underdense amorphous InGaZnO<sub>4</sub> of density 4.75 g/cm³, O atom (bonded to 3 In; 3.05 Å from the defect) at interstitial H (charge +1; as a hydroxyl; nearest metals Zn at 2.4 Å, Ga at 2.5 Å, Ga at 2.6 Å, In at 2.8 Å and In at 3.0 Å) by LAK on r²SCAN geometries (remark: such values missed their lab check; a learned potential made the glass; includes a lasting rearrangement of the glass) -> electric quadrupole coupling constant C_Q of the O-17 nucleus 5.06 MHz